DFT results

rev-vdW-DF2//r2SCAN+rVV10 gives the etch step (*Si)SiBr3 → *SiBr + SiBr2(g) (SiBr2 leaving; once the site has reacted with 2 HBr) on H-terminated Si(100)-(2×1) (one H per dimer atom) (periodic slab with a lateral area of 1.18 nm²) (remark: r2SCAN+rVV10 missed its lab check on barriers; may include the relief of strain in an etched pit; the saddle may be that of another motion) a reverse barrier height measured from the adsorbed product state of 0.15 eV. HSE06-D3(BJ)//r2SCAN+rVV10 gives the reaction O-H* + SiMe2(NMe2)2 → O-SiMe2(NMe2)* + HNMe2 (first ligand exchange) on α-cristobalite SiO2(101) terminated by 4.9 non-geminal single silanol groups per nm² (1.63 nm² slab cell) (remark: r2SCAN+rVV10 missed its lab check on barriers; a higher saddle may lie on the way; the by-product is still bonded) an activation energy of the reverse reaction starting from the adsorbed products of 0.01 eV.